DFT results

DFT (r2SCAN) predicts that HfTiNiSi<sub>2</sub> (hafnium titanium nickel silicide) [#26] has a formation energy per atom of -0.8 eV per atom. hybrid DFT (HSE06) gives ordered Hf<sub>0.5</sub>Zr<sub>0.5</sub>N [#187] a formation energy per atom of -1.8 eV per atom. hybrid DFT (HSE06) gives In12C2PN3 [P1] (remark: doubtful: it includes the strain energy of another functional's geometry) a formation energy per atom of 0.5 eV per atom. MS1 gives intermetallic ScHf<sub>2</sub>Zr<sub>4</sub> [#166] (remark: doubtful: it includes the strain energy of another functional's geometry) a formation energy per atom of 0.0 eV per atom. DFT (r2SCAN) gives Y<sub>2</sub>Sc<sub>2</sub>Ge<sub>2</sub>N [#139] a formation energy per atom of -1.4 eV per atom. DFT (r2SCAN) gives ordered Sr<sub>0.5</sub>Ca<sub>1.5</sub>Si [#26] a formation energy per atom of -0.5 eV per atom. hybrid DFT (HSE06) gives intermetallic CoPt<sub>3</sub>Ni<sub>2</sub> [#12] (remark: doubtful: it includes the strain energy of another functional's geometry) a formation energy per atom of -0.4 eV per atom. PET-MAD-S 1.6 (machine-learned potential) gives intermetallic TiPdZn<sub>2</sub> [#216] a formation energy per atom of -0.4 eV per atom. r2SCAN+D4 gives InGa<sub>2</sub>AsSb<sub>2</sub> [#44] a formation energy per atom of -0.3 eV per atom. hybrid DFT (HSE06) gives intermetallic MoCo<sub>2</sub>Al [#225] (remark: doubtful: it includes the strain energy of another functional's geometry) a formation energy per atom of -0.3 eV per atom. PBEsol+D3 gives CsZnCdBO<sub>3</sub>Cl<sub>2</sub> [#146] a formation energy per atom of -1.9 eV per atom. DFT (r2SCAN) gives MnWB<sub>4</sub> (manganese tungsten boride) [#11] a formation energy per atom of -0.3 eV per atom. WC gives Sc<sub>3</sub>P<sub>2</sub> (scandium phosphide) [#62] (remark: doubtful: it includes the strain energy of another functional's geometry) a formation energy per atom of -1.4 eV per atom. optPBE-vdW gives intermetallic La<sub>3</sub>Zn<sub>2</sub>Sn<sub>2</sub> [#71] (remark: doubtful: it includes the strain energy of another functional's geometry) a formation energy per atom of -0.6 eV per atom. SevenNet-0 (machine-learned potential) predicts that ordered Hf<sub>0.25</sub>Zr<sub>0.5</sub>Ti<sub>0.25</sub>O<sub>2</sub> [#44] has a formation energy per atom of -3.3 eV per atom. DFT-PBEsol predicts that SrAgBi [F-43m] has a formation energy per atom of -0.6 eV per atom.